DFT results

With r²SCAN+rVV10, we obtain for the reaction H2O(g) → O(surface) + H2(g) on initially bare Rh(100), after adsorbing 3.5 O per nm² (1.15 nm² cell) (remark: this method missed its lab check; its electronic state is in doubt) a coverage-averaged reaction energy, 0 → this coverage of 0.15 eV. Calculations on the reaction O(surface) + 2 HF(g) → 2 F(surface) + H2O(g) on rearranged fluorinated m-HfO2(-111) with surface F, after 2.3 O/nm² are each replaced by 2 F (1.31 nm^2 surface supercell) with r²SCAN+rVV10 (remark: not checked against measurements; a rebuilt layer, which a real surface needn't reach) yield a coverage-averaged reaction energy, 0 → this coverage of -1.43 eV and an interval-averaged reaction energy (coverage from 1.5/nm² to the current coverage) of -1.65 eV. Calculations on the reaction OH(surface) + 1/2 Br2(g) → Br(surface) + 1/2 O2(g) + 1/2 H2(g) on hydroxylated β-Ga2O3(010) (terminal OH: 5.8 nm⁻², bridging OH: 5.8 nm⁻²) after 11.6 OH → Br substitutions per nm² (1.37 nm^2 surface supercell) with r²SCAN+rVV10 (remark: not checked against measurements; a rebuilt layer, which a real surface needn't reach) yield a coverage-averaged reaction energy, 0 → this coverage of 1.91 eV. With rev-vdW-DF2//r²SCAN+rVV10, we obtain for the reaction OH(surface) + HF(g) → F(surface) + H2O(g) on α-cristobalite SiO2(101) with 4.9 single silanols per nm², after replacing 0.6 OH per nm² by F (1.63 nm² cell) (remark: not checked against measurements) a coverage-averaged reaction energy, 0 → this coverage of -0.31 eV.